First-principles data

Crystal & Space group & System & Theory & Remark & Result \\
\hline
(110)-oriented ScSi surface & Cmcm & outer planes as cut: Sc/Si/Si/Sc at depths of 0.0/1.0/1.6/2.7 Å, axes: 4.0 × 9.9 × 3.7 Å & r2SCAN+rVV10//rev-vdW-DF2 & not checked against measurements & work function 2.5 eV \\
(100)-oriented RhAl surface & Pm3̄m & outer planes as cut: Rh/Al/Rh/Al at depths of 0.0/1.5/3.0/4.5 Å & r2SCAN+rVV10//rev-vdW-DF2 & not checked against measurements & work function 4.3 eV \\
Co & P6₃/mmc & (0001) cleavage through a layer of substitutional Ru on Co sites, Ru coverage 4.78 atoms nm⁻² or 1 per 4 primitive 1×1 cells, no net cell charge, cleavage through a 1.98 Å interlayer gap, Ru on the relaxed free surface after separation & PBEsol & - & work function (of the face with Ru) 5.2 eV \\
(100)-oriented CuAl₂ surface & I4/mcm & outer planes as cut: Cu2/Al2/Al2/Cu2 at depths of 0.0/1.0/2.1/3.0 Å, axes: 6.0 × 6.0 × 4.9 Å & rev-vdW-DF2 & not checked against measurements & work function 4.5 eV \\